| Formula | Space group | System | Theory | Remark | Result |
|---|---|---|---|---|---|
| cubic silicon | Fd-3m | 90° Shockley partial dislocation with an Cr interstitial, Burgers vector 1/6⟨112⟩, line along ⟨110⟩, glide plane (111), core structure: glide set, with the single-period reconstruction, one defect per 15.4 Å of line | DFT (r2SCAN) | - | dNN(Cr), bulk, q = +1 2.47 Å; net charge on the chromium atom from Löwdin population analysis, for the bulk defect with total charge +1 0.72 e; Hirshfeld moment on the Cr atom in the bulk crystal (q = +1) 3.52 μ_B |
| monoclinic IGZO | P2/m | P_{O}, ordered cation arrangement, O site bonded to 3 In and 1 Zn at 2.12 Å on average, net magnetization 1 μB (q = +6), 0 μB (q = +5) | DD-r2SCAN | it has rearranged away from the named sites; one charge is never the lowest (negative U); an unsure charge correction; such values missed their lab check | free-to-bound emission linewidth at 0 K (electron capture in charge state +6) 0.42 eV |
| gas-phase reaction SiCl3(OSiH3) → SiCl3 + OSiH3 | - | - | a collision-limit estimate on CCSD(T)//PBE0-D3(BJ) | not checked against measurements | upper bound on log10(k∞/s⁻¹) at 200 °C -44.1; upper bound on log10(k∞/s⁻¹) at 300 °C -33.1; upper bound on log10(k∞/s⁻¹) at 400 °C -25.3 |
| gaseous Rh(acac)(cod) | - | name: (acetylacetonato)(1,5-cyclooctadiene)rhodium | binary-encounter-Bethe (BEB) theory on Hartree-Fock orbitals with an ωB97M-V threshold | not checked against measurements; Hartree-Fock's electronic state may differ from DFT's | electron-impact total ionization cross section (TICS) at 50 eV 36.0 Å²; electron-impact total ionization cross section (TICS) at 70 eV 38.7 Å²; electron-impact total ionization cross section (TICS) at 100 eV 38.2 Å²; electron-impact total ionization cross section (TICS) at 200 eV 30.9 Å²; electron-impact total ionization cross section (TICS) at 500 eV 18.4 Å²; electron-impact total ionization cross section (TICS) at 1000 eV 11.3 Å² |
| amorphous In-Ga-Zn-O (In:Ga:Zn = 2:2:1) | - | O atom (bonded to 2 In and 1 Ga at 1.87 to 2.16 Å), no defects, quench #1 | LAK on r2SCAN geometries | such values missed their lab check; a learned potential made the glass | ¹⁷O QCC (C_Q) 4.72 MHz |
| F⁻ attack on a Ge(SiH3)2(OH)-SiH3 cluster representing SiGe with Ge–Si bond rupture in aqueous medium | - | microsolvated by 3 extra waters, 1 mol/L etchant, associative route | r2SCAN-D4/SMD//B3LYP-D4 | this method missed its lab check; ωB97M-V's barriers for Ge and SiGe are far above those from measured etch rates | Gibbs free energy barrier at 25 °C (largest rise from the reactants or any preceding minimum) 140.8 kJ mol⁻¹; decadic logarithm of the Eyring–Polanyi rate per bond in s⁻¹ at 25 °C with etchant at 1 mol dm⁻³ -11.9 |
| amorphous In-Ga mixed oxide with a molar In-to-Ga ratio of 3:1 | - | O atom (bonded to 2 In and 2 Ga; 3.39 Å from the defect) at interstitial H (charge +1; as a hydroxyl; nearest metals In at 2.5 Å, In at 2.7 Å, In at 2.7 Å, Ga at 2.8 Å and Ga at 2.9 Å) | DFT (r2SCAN) | such values missed their lab check; a learned potential made the glass; includes a lasting rearrangement of the glass | ¹⁷O QCC (C_Q) -3.27 MHz; asymmetry parameter η of the electric field gradient tensor 0.26 |
| cubic CuZn | Pm-3m | slip along [001] on the (100) plane | DFT (r2SCAN) | not checked against measurements | unstable SFE with out-of-plane relaxation only 1145 mJ/m²; u_max/u_slip on the γ-line, with relaxation only perpendicular to the slip plane 0.5; maximum restoring stress, relaxation along the plane normal only 12.87 GPa |